First-principles data

| crystal | symmetry | system | method | work function φ [eV] |
|---|---|---|---|---|
| Nb16Ba3O23 | Cmmm | (100) surface plane, Nb7O8-terminated, with Nb7O8 beneath | r2SCAN | 3.00 |
| In7Pt3 | Im-3m | (110) surface plane, In-terminated, with Pt beneath | r2SCAN | 4.02 |
| RhTmGe | Pnma | (101) surface plane, Tm2Ge-terminated, with Rh beneath | r2SCAN | 3.16 |
| SnMnSb2O8 | Cmmm | (001) surface plane, SbO2-terminated, with SnO2 beneath | r2SCAN | 5.95 |
| C15 Cr2Nb | - | (110) surface plane, NbCr-terminated, with Cr beneath | r2SCAN | 4.34 |
| La5ZnTe4 | I4/m | (100) surface, ending in half a plane of LaZn over LaTe | r²SCAN+rVV10 | 2.83 |
| Eu4As2O | I4/mmm | (101) surface plane, EuO-terminated, with Eu beneath | r²SCAN+rVV10 | 2.09 |
| PtMgSi | Pnma | (001) surface plane, Mg-terminated, with Si beneath | r2SCAN | 3.62 |